DFT results

## ScInGa2O6 in R3
PBEsol results
mean atomic volume: 11 Å³/atom

## monoclinic S6Sn2Zr in C2/m, No. 12, atomically thin sheet, 1L
LDA results
CBM depth below vacuum: 5.9 eV

## rock-salt lead monosulfide(110) surface, 10.6 Å thick
PBE results
average nearest-neighbor distance: 2.871 Å
vertical distance between the film's topmost and bottommost nuclei: 8.270 Å
shortest interatomic distance: 2.831 Å

## Al4P2AsSb in R3m, (11-20) surface, 10.1 Å film
PBE results
CBM depth below vacuum: 4.5 eV

## CHf2Sn MAX phase, neutral Sn antisite on the Hf site, vs. pure elements, 32 atoms/cell
PBE results
remark: doubtful: it includes the strain energy of another functional's geometry
defect formation energy: 4.7 eV

## monoclinic zirconium(IV) oxide(010) surface, 5.2 Å thick
LDA results
remark: doubtful: it includes the strain energy of another functional's geometry
surface formation energy: 2.7 J/m²
experiment: ZrO2 (monoclinic, P21/c): mean surface energy 1.9 J/m² (surface enthalpy, derived from calorimetric data)

## monoclinic Ge2SeTe in P21/m, No. 11
GLLB-SC results
directionally averaged hole effective mass (harmonic mean): 0.583 m0

## hexagonal AgCo(11-20) surface in P-6m2, No. 187, 6.8 Å thick
RPBE results
total magnetic moment per atom: 0.9 μ_B/atom